* TlGeAsO₆ (space group No. 163), wavelength: 589: HSE06 with independent particles, at long wavelengths long-wave refractive index by independent particles on HSE06's bands 2.01, long-wave birefringence by independent particles on HSE06's bands 0.002
* ordered Cs₁.₅K₁.₅Ba₂TaO₆ (space group No. 12), wavelength: 589: HSE06 with independent particles, at long wavelengths long-wave refractive index by independent particles on HSE06's bands 1.86, long-wave birefringence by independent particles on HSE06's bands 0.036